DFT results

r²SCAN predicts that MgZr2 (R-3m) has a bulk modulus of 72 GPa.
r2SCAN+rVV10 gives Hg2Ge2AsP3 (C2) a bulk modulus of 74 GPa.
r2SCAN+rVV10 predicts that scheelite-type TcAgO₄ (I4₁/a, #88) has a bulk modulus of 59 GPa.
r²SCAN gives SiP₂O₇ (P6₃/m, #176) a bulk modulus of 95 GPa.
GGA-PBEsol gives Al₃CuSc₂ (R-3m, #166) a bulk modulus of 99 GPa.
r²SCAN predicts that CrP₂O₇ (P2₁, #4) has a bulk modulus of 71 GPa.
r2SCAN+rVV10 gives ordered Ga₀.₂₅Al₀.₇₅Sb (P-43m, #215) a bulk modulus of 57 GPa.
r2SCAN+rVV10 gives rhombohedral graphite (C) (R-3m) a bulk modulus of 164 GPa. In the lab, C (diamond, Fd-3m) shows a bulk modulus of 442 GPa (isothermal).
r2SCAN+U predicts that LiMo2O4 (Imma) has a bulk modulus of 91 GPa.
r²SCAN gives In₅IrSr (P4/mmm, #123) a bulk modulus of 63 GPa.
r²SCAN gives NaMoO3 (Pm-3m) a bulk modulus of 214 GPa.
r²SCAN gives HfGe₂ (P6₂22, #180) a bulk modulus of 126 GPa.
r2SCAN+U predicts that Cr₂Ca₂O₅ (Ima2, #46) has a bulk modulus of 140 GPa.
r2SCAN+rVV10 gives Cu2GeSeS2 (Imm2) a bulk modulus of 80 GPa.
r2SCAN+U gives Rh₂Mn₂MgO₈ (Imm2, #44) a bulk modulus of 141 GPa.
r2SCAN+rVV10 predicts that Sr4Pt (Cmce) has a bulk modulus of 17 GPa.
r²SCAN predicts that CdGeO₃ (C2/c, #15) has a bulk modulus of 108 GPa.
r²SCAN predicts that Hf6CO2 (P-31m) has a bulk modulus of 179 GPa.
r2SCAN+U gives Ni₂Ge₃O₈ (R-3m, #166) a bulk modulus of 132 GPa.
r²SCAN predicts that AlCuSiSe₄ (I-4, #82) has a bulk modulus of 46 GPa.
r²SCAN gives InNi₅As (P4/mmm, #123) a bulk modulus of 175 GPa.
r²SCAN gives TaCu₂KSe₄ (Ama2, #40) a bulk modulus of 23 GPa.
r²SCAN predicts that Ir₆La₄O₁₉ (I23, #197) has a bulk modulus of 137 GPa.
r²SCAN predicts that CoCa₃N₃ (P6₃/m, #176) has a bulk modulus of 85 GPa.
r²SCAN gives Ca3Ga4 (Immm) a bulk modulus of 39 GPa.
r²SCAN gives Dy₂PbTe₄ (P2/m, #10) a bulk modulus of 36 GPa.
r²SCAN predicts that PmN (Fm-3m, #225) has a bulk modulus of 153 GPa.
r2SCAN+rVV10 gives Be₂PbK₂F₈ (R-3m, #166) a bulk modulus of 55 GPa.
r²SCAN gives Sn₃InY₂ (Cmmm, #65) a bulk modulus of 63 GPa.
r²SCAN gives Hf4Se (P2/c) a bulk modulus of 105 GPa.
r²SCAN gives PtSeO₄ (P4₂/m, #84) a bulk modulus of 32 GPa.
r2SCAN+rVV10 predicts that Si2TeS (Pm) has a bulk modulus of 25 GPa.